## InAl3Te4 in P63mc, Si substituting for Al (site 2 of 3), 1 in 18
PBE0-1/3 results
calculated gap between filled and empty levels: 0.000 eV